Within r2SCAN, WMoO6 (P4/nmm) (-1% biaxial strain in the (001) plane) is found to have a lattice constant a of 5.241 Å, a lattice constant c of 8.137 Å, a density of 5.583 g/cm³, a mean distance to the nearest neighbour of 1.802 Å, a shortest distance from W to its first shell of neighbours of 1.735 Å and a longest distance from W to its first shell of neighbours of 1.889 Å. Zn4SnGeSi2N8 (P1) (-3% uniaxial strain along [100]) was studied in PBE, where its hole mass (harmonic mean over directions) equals 0.715 m_e, its energy relative to the unstrained cell equals 10.19 meV/atom and its uniaxial stress, positive in tension equals -9.094 GPa. YSc3InN5 (R3m) was studied in r2SCAN, where its computed band gap equals 0.91 eV. Sr2CoTl2O6 (Cmce) was studied in r2SCAN, where its computed gap between filled and empty bands at the mesh's k-points, which can be wider than the band gap (0 if under 0.1 eV) equals 0.00 eV. A free-standing 2D crystal of Ga4TeSeS2 (+4% biaxial strain in its plane) was studied in r2SCAN+D3(BJ), where its energy relative to the unstrained cell equals 27.03 meV/atom and its mean in-plane stress, positive in tension equals 3.293 N/m. A free-standing 2D crystal of BiSbTe3 was studied in PBEsol, where its lowest optical phonon at the zone centre (negative if imaginary) equals 42.56 cm⁻¹. PC2N (P2221) was studied in PBEsol, where its volume equals 7.5 Å³/atom. SnPtS2Se2 (P3m1) (-1.2% uniaxial strain along [1-100]) was studied in HSE06@PBE, where its computed smallest direct gap equals 1.879 eV. YScN2 (P4/mmm) was studied in SCAN (remark: without LO-TO splitting), where its highest zone-center phonon frequency equals 541 cm-1. Within PBE, CuAl (P-6m2) is found to have a density of states within about 0.2 eV of the Fermi level of 0.241 states/eV per atom and a mean Fermi velocity of 8.545 10⁵ m/s. Within PBE, Mg2Ni (Fm-3m) is found to have a density of 3.080 g/cm³, a mean distance to the nearest neighbour of 2.658 Å, a lattice constant a of 6.139 Å and a shortest distance from Ni to another atom of 2.658 Å. Experiment gives Mg2Ni (hexagonal, P6222) a density of 3.43 g/cm³ (calculated from unit cell). GeSi5C6 (P31m) (on the lattice of SnSi5C6) was studied in GFN1-xTB (tight binding) (remark: without LO-TO splitting), where its highest zone-center phonon frequency equals 723 cm-1. Within PBEsol, Ta3Nb3CN5 (Cm) (+0.8% biaxial strain in the (001) plane) is found to have a lattice constant a of 12.23 Å, a lattice constant b of 2.998 Å, a lattice constant c of 7.503 Å, a density of 11.77 g/cm³, a mean distance to the nearest neighbour of 2.187 Å and a shortest distance from N to its first shell of neighbours of 2.172 Å. NaBaZrBiO6 (F-43m) (+0.5% biaxial strain in the (001) plane) was studied in vdW-DF-C09 (remark: doubtful), where its hole mass (harmonic mean over directions) equals 1.500 m_e. Within PBEsol, CuAu-ordered AlGaN2 (P-4m2) (-2% biaxial strain in the (001) plane) is found to have a volume of 10.7 Å³/atom. Within MACE-MPA-0 (machine-learned potential), SnGeSi2O8 (Cmmm) (+1.6% biaxial strain in the (001) plane) is found to have a volume of 9.8 Å³/atom. Cu3Se2Te (P3m1) was studied in PBEsol, where its volume equals 20.3 Å³/atom. Within PBE, AuCrS2 (R-3m) (remark: not the ground state) is found to have a computed band gap of 0.00 eV. Sn5O6 (P21/c) was studied in HSE06@PBE, where its computed band gap equals 2.22 eV. Within PET-OMat-S (machine-learned potential), FeCoNi (Imm2) (+3% uniaxial strain along [010]) is found to have a volume of 11.1 Å³/atom. Within PBE, AgBiPBr (Pm) (at 1.5 GPa) is found to have a density of states within about 0.2 eV of the Fermi level of 0.243 states/eV per atom. A sheet of VSnS4 (+2% biaxial strain in its plane) was studied in r2SCAN, where its work function equals 6.37 eV. Within MACE-MPA-0 (machine-learned potential), NbRuMo (P3m1) is found to have a shear modulus (Hill average) of 68.91 GPa, a Young's modulus (Hill average) of 190.2 GPa, an elastic constant C11 of 390.7 GPa, an elastic constant C12 of 280.4 GPa, an elastic constant C13 of 184.8 GPa and an elastic constant C33 of 333.0 GPa. Er5Fe2B7 (Cmmm) was studied in PBE, where its formation energy equals -0.12 eV/atom. SrCaNb2O6 (P4/mmm) was studied in MACE-MPA-0 (machine-learned potential) (remark: without LO-TO splitting), where its highest zone-center phonon frequency equals 619 cm-1. Within PBE+D3(BJ), Al2Se2ClBr (Pmm2) is found to have a longest distance from Al to its first shell of neighbours of 2.595 Å. Within PET-MAD-S 1.6 (machine-learned potential), Pd3As (I-4) (-2% biaxial strain in the (001) plane) is found to have an energy relative to the unstrained cell of 4.113 meV/atom and a mean in-plane stress, positive in tension of -2.187 GPa. CaN2 (I4/mmm) was studied in rev-vdW-DF2, where its lowest optical phonon at the zone centre (negative if imaginary) equals 277.1 cm⁻¹. Within mBJ, Mg2SnGeN4 (Pc) (+2% biaxial strain in the (001) plane, other dimensions held) is found to have a computed smallest direct gap of 2.935 eV. MoSSe (Cm) was studied in vdW-DF2, where its hole mass (harmonic mean over directions) equals 0.868 m_e. Within r2SCAN+rVV10, AlTaO4 (Cmc21) (at 5 GPa) is found to have a computed smallest direct gap of 3.539 eV. La2LuAlO6 (C2/m) (+1.6% uniaxial strain along [001]) was studied in PBE+D3, where its computed band gap equals 3.63 eV.